With r2SCAN ΔSCF on HSE06 geometries, we obtain for an O atom (bonded to 1 H at 0.97 Å and 3 Hf at 2.15 to 2.33 Å; bonded to the added H; 4.4 Å into the amorphous HfO2 from the interface) at interstitial H (charge +1; 4.6 Å into the amorphous HfO2 from the interface) in a stack of HfO2 on SiO2 (both amorphous) (remark: atoms' shifts narrowly missed their lab check; one small model of the interface) an O 1s chemical shift relative to the same atom in the absence of the defect of 2.52 eV.